First-principles data

formula; symmetry; theory; d_NN(H–O) [angstrom]; d_NN(N–H) [angstrom]; d_NN(H–C) [angstrom]; d_NN(C–O) [angstrom]; d_NN(N–C) [angstrom]; closest C–C contact distance [angstrom]
C11H13N3O9Zn; P-1; r²SCAN+rVV10; 0.98; 1.03; 1.08; 1.23; 1.31; 1.39